- InLaS$_2$ in No. 141: optB86b-vdW density 4.81 g/cm³, energy above competing phases 146 meV/atom
- BaAu2NbS4 in P-1: r2SCAN meta-GGA density 6.30 g/cm³, energy above competing phases 54 meV/atom, cohesive energy 4.49 eV/atom